Computed values

- CsPdBr3 (space group C2/m): GGA-PBEsol transverse acoustic velocity vT in polycrystalline form 0.894 km/s, ΘD (elastic) 90.46 K
- Hf3SeS2 (space group Cmcm): PET-MAD-S 1.6 (machine-learned potential) transverse acoustic velocity vT in polycrystalline form 3.019 km/s, ΘD (elastic) 382.4 K
- ordered GaP0.25As0.5Sb0.25 (space group #25): GGA-PBEsol transverse acoustic velocity vT in polycrystalline form 2.834 km/s, ΘD (elastic) 327.7 K
- Cd2ZnRh6Ba3 (space group #12): PET-OMat-S (machine-learned potential) transverse acoustic velocity vT in polycrystalline form 1.710 km/s, ΘD (elastic) 193.3 K
- Ir3EuB2 (space group #191): HSE transverse acoustic velocity vT in polycrystalline form 3.116 km/s, ΘD (elastic) 432.7 K
- ordered In0.4Al0.6P (space group #119): GGA-PBEsol transverse acoustic velocity vT in polycrystalline form 3.371 km/s, ΘD (elastic) 397.6 K
- Ru5CoTa2 (space group #139): SevenNet-0 (machine-learned potential) transverse acoustic velocity vT in polycrystalline form 1.715 km/s, ΘD (elastic) 237.9 K
- Sr6S5Se (space group C2/m): GGA-PBEsol transverse acoustic velocity vT in polycrystalline form 2.932 km/s, ΘD (elastic) 322.0 K